Formula  Symmetry  System  Functional  Λ_median of heat-carrying phonons [nm]  Median phonon group velocity (heat-carrying modes) [km s⁻¹]  Median τ_ph (heat carriers) [ps]
Mg2NiWO6  R3  temperature: 600 K  r2SCAN+U  25  3.6  5.7
double perovskite Ca2CoTeO6  -  temperature: 600 K  r2SCAN+U  11  3.3  2.8
NdAsO4  I41/a  at 600 K  r²SCAN  18  3.0  4.8
CoPdPt2O6  Cmmm  temperature: 300 K  r2SCAN+U  94  3.1  26